{"formula": "tetragonal ZrTi2N3", "sg": "I4/mmm", "case": "lead atom occupying a titanium lattice site, 1 of 10 replaced", "xc": "DFT-PBE", "mean density of states in a window of roughly ±0.4 eV centred on E_F [states/eV per atom]": 0.388}
{"formula": "orthorhombic Y3Hf3CoHg2", "sg": "Amm2", "case": "neutral yttrium-on-hafnium antisite (next to 2 Co), 27 atoms per supercell", "xc": "DFT (r2SCAN)", "mean density of states in a window of roughly ±0.4 eV centred on E_F [states/eV per atom]": 1.019}